Mg6SnAl in P4/mmm, biaxially strained by +0.5% in the (100) plane / r²SCAN / lattice parameter c 8.820 Å / ρ 2.821 g/cm³ / mean nearest-neighbour distance 3.076 Å / shortest bond length from Mg to its first coordination sphere 3.062 Å / maximum distance from Mg to its first-shell neighbors 3.175 Å / out-of-plane strain normal to (100) -0.305 %